First-principles data

r²SCAN+rVV10 with HSE06 band edges run on tetragonal CaHI (001)/cubic C (100) interface finished: ΔE_v (CaHI relative to C) = -0.28 eV, ΔE_c (CaHI relative to C) = -1.67 eV
r²SCAN+rVV10 with dielectric-dependent hybrid r²SCAN band edges run on F-43m GaAs(100) on I-42d ZnSnAs2(100), fit 3 (remark: not checked against measurements) finished: ΔE_v (GaAs relative to ZnSnAs2) = -0.19 eV, ΔE_c (GaAs relative to ZnSnAs2) = 0.54 eV
r²SCAN+rVV10 with HSE06 band edges run on orthorhombic ZnAs (001)/orthorhombic Sr2Si (001) interface finished: ΔE_v (ZnAs relative to Sr2Si) = -0.38 eV, ΔE_c (ZnAs relative to Sr2Si) = -0.26 eV
r²SCAN+rVV10 with HSE06 band edges run on tetragonal Pb2ZrTiO6 (110) [perovskite (100)]/monoclinic Li3TaO4 (001) interface finished: ΔE_v (Pb2ZrTiO6 relative to Li3TaO4) = 1.15 eV, ΔE_c (Pb2ZrTiO6 relative to Li3TaO4) = -1.90 eV
r²SCAN+rVV10 with HSE06 band edges run on tetragonal ZnSiAs2 (110)/trigonal CaMg2Bi2 (0001) interface (remark: this method missed its lab check) finished: ΔE_v (ZnSiAs2 relative to CaMg2Bi2) = -0.80 eV
r²SCAN+rVV10 with HSE06 band edges run on cubic Bi2Sn2O7 (110)/tetragonal AlInAs2 (100) [zincblende (110)] interface finished: ΔE_v (Bi2Sn2O7 relative to AlInAs2) = -1.93 eV, ΔE_c (Bi2Sn2O7 relative to AlInAs2) = 0.04 eV
r²SCAN+rVV10 run on I-42d ZnSiAs2(101) on I-42d AgGaS2(101) (remark: this method missed its lab check) finished: ΔE_v (ZnSiAs2 relative to AgGaS2) = 0.48 eV, ΔE_c (ZnSiAs2 relative to AgGaS2) = 0.23 eV
r²SCAN+rVV10 with HSE06 band edges run on orthorhombic ZnAs (001)/orthorhombic GeSe (100) interface finished: ΔE_v (ZnAs relative to GeSe) = 0.29 eV, ΔE_c (ZnAs relative to GeSe) = -0.13 eV
r²SCAN+rVV10 with HSE06 band edges run on cubic Ge (100)/tetragonal Si3Ge (110) [diamond structure (100)] interface, fit 2 (remark: not checked against measurements) finished: ΔE_v (Ge relative to Si3Ge) = 0.59 eV, ΔE_c (Ge relative to Si3Ge) = 0.44 eV
r²SCAN+rVV10 run on tetragonal AlInP2 (001) [zincblende (100)]/tetragonal ZnGeAs2 (100) interface, fit 3 (remark: not checked against measurements) finished: ΔE_v (AlInP2 relative to ZnGeAs2) = -0.69 eV, ΔE_c (AlInP2 relative to ZnGeAs2) = 0.51 eV
r²SCAN+rVV10 run on chalcopyrite MgGeP2 (001)/tetragonal AlInP2 (001) [zincblende (100)] interface, fit 2 (remark: not checked against measurements) finished: ΔE_v (MgGeP2 relative to AlInP2) = 0.01 eV, ΔE_c (MgGeP2 relative to AlInP2) = -0.11 eV
r²SCAN+rVV10 with HSE06 band edges run on P-4m2 Si3Ge(112) [diamond structure (110)] on Pbca ZnAs(010) finished: ΔE_v (Si3Ge relative to ZnAs) = 0.14 eV, ΔE_c (Si3Ge relative to ZnAs) = 0.06 eV
r²SCAN+rVV10 with HSE06 band edges run on monoclinic Te2O5 (001)/monoclinic MgV2O6 (001) interface finished: ΔE_v (Te2O5 relative to MgV2O6) = -0.01 eV, ΔE_c (Te2O5 relative to MgV2O6) = -0.63 eV
r²SCAN+rVV10 with HSE06 band edges run on cubic BaO (100)/hexagonal Si3N4 (10-10) interface (remark: this method missed its lab check) finished: ΔE_v (BaO relative to Si3N4) = -0.28 eV, ΔE_c (BaO relative to Si3N4) = -2.84 eV
r²SCAN+rVV10 with HSE06 band edges run on rhombohedral InSe (0001)/rhombohedral Bi2Te3 (0001) interface finished: ΔE_v (InSe relative to Bi2Te3) = -0.30 eV, ΔE_c (InSe relative to Bi2Te3) = 0.74 eV
r²SCAN+rVV10 run on tetragonal CdSiAs2 (101)/tetragonal AgGaS2 (101) interface (remark: this method missed its lab check) finished: ΔE_v (CdSiAs2 relative to AgGaS2) = 0.13 eV, ΔE_c (CdSiAs2 relative to AgGaS2) = -0.34 eV
r²SCAN+rVV10 with HSE06 band edges run on orthorhombic FeSe2 (101)/tetragonal ZnGa2Te4 (100) interface finished: ΔE_v (FeSe2 relative to ZnGa2Te4) = 0.58 eV, ΔE_c (FeSe2 relative to ZnGa2Te4) = 0.60 eV
r²SCAN+rVV10 with HSE06 band edges run on cubic BP (111)B/rhombohedral NiBr2 (0001) interface finished: ΔE_v (BP relative to NiBr2) = 1.30 eV, ΔE_c (BP relative to NiBr2) = -0.02 eV
r²SCAN+rVV10 with HSE06 band edges run on rhombohedral GeSb2Te4 (0001)/SnSe (010) (Cmcm) interface (remark: this method missed its lab check) finished: ΔE_v (GeSb2Te4 relative to SnSe) = -0.03 eV, ΔE_c (GeSb2Te4 relative to SnSe) = -0.39 eV
r²SCAN+rVV10 with HSE06 band edges run on tetragonal AgInS2 (101)/tetragonal ZnSnAs2 (101) interface, fit 2 (remark: this method missed its lab check) finished: ΔE_v (AgInS2 relative to ZnSnAs2) = -0.64 eV, ΔE_c (AgInS2 relative to ZnSnAs2) = 0.17 eV
r²SCAN+rVV10 with HSE06 band edges run on tetragonal ZnGeP2 (101)/tetragonal CuGaSe2 (101) interface, fit 2 (remark: this method missed its lab check) finished: ΔE_v (ZnGeP2 relative to CuGaSe2) = 0.17 eV
r²SCAN+rVV10 with HSE06 band edges run on cubic ZnS (110)/rhombohedral Bi2Te3 (0001) interface finished: ΔE_v (ZnS relative to Bi2Te3) = -1.13 eV, ΔE_c (ZnS relative to Bi2Te3) = 2.19 eV
r²SCAN+rVV10 with HSE06 band edges run on tetragonal AlInP2 (001) [zincblende (100)]/cubic FeS2 (100) interface (remark: this method missed its lab check) finished: ΔE_v (AlInP2 relative to FeS2) = 1.12 eV, ΔE_c (AlInP2 relative to FeS2) = 1.07 eV
r²SCAN+rVV10 with HSE06 band edges run on cubic BAs (100)/tetragonal LaOCl (001) interface finished: ΔE_v (BAs relative to LaOCl) = 4.13 eV, ΔE_c (BAs relative to LaOCl) = 0.28 eV
r²SCAN+rVV10 with HSE06 band edges run on cubic Si (111)/orthorhombic SrCaGe (100) interface (remark: this method missed its lab check) finished: ΔE_v (Si relative to SrCaGe) = -0.20 eV
r²SCAN+rVV10 with HSE06 band edges run on cubic CuBr (100)/tetragonal ZnSnAs2 (100) interface, fit 3 (remark: not checked against measurements) finished: ΔE_v (CuBr relative to ZnSnAs2) = -0.27 eV, ΔE_c (CuBr relative to ZnSnAs2) = 1.27 eV
r²SCAN+rVV10 with dielectric-dependent hybrid r²SCAN band edges run on cubic CuBr (100)/tetragonal ZnSnP2 (100) interface, fit 2 (remark: not checked against measurements) finished: ΔE_v (CuBr relative to ZnSnP2) = -0.12 eV
r²SCAN+rVV10 with HSE06 band edges run on R-3m Ba3As2O8(0001) on R-3m Bi2Te3(0001) finished: ΔE_v (Ba3As2O8 relative to Bi2Te3) = -0.92 eV, ΔE_c (Ba3As2O8 relative to Bi2Te3) = 5.26 eV
r²SCAN+rVV10 with HSE06 band edges run on orthorhombic Cd2GeAs4 (001)/cubic ScN (100) interface finished: ΔE_v (Cd2GeAs4 relative to ScN) = 0.62 eV, ΔE_c (Cd2GeAs4 relative to ScN) = 0.43 eV
HSE06 run on chalcopyrite MgGeP2 (101)/tetragonal AgGaSe2 (101) interface, fit 3 (remark: this method missed its lab check) finished: ΔE_v (MgGeP2 relative to AgGaSe2) = -0.12 eV
r²SCAN+rVV10 with HSE06 band edges run on rhombohedral Ca2AsI (0001)/monoclinic CaGa4O7 (20-1) interface (remark: this method missed its lab check) finished: ΔE_v (Ca2AsI relative to CaGa4O7) = 1.13 eV, ΔE_c (Ca2AsI relative to CaGa4O7) = -1.25 eV
r²SCAN+rVV10 with HSE06 band edges run on orthorhombic Sc2S3 (001)/rhombohedral Bi2Te3 (0001) interface finished: ΔE_v (Sc2S3 relative to Bi2Te3) = -0.44 eV, ΔE_c (Sc2S3 relative to Bi2Te3) = 1.41 eV